First-principles data

[RPBE] aluminium (Al), Bᵢ diffusion, path: the lowest for long-range travel: migration energy ΔE_m = 0.83 eV
[GGA-PBEsol] diffusion of the interstitial Cu in bulk rock-salt TiN (remark: not checked against measurements): activation barrier for migration = 1.27 eV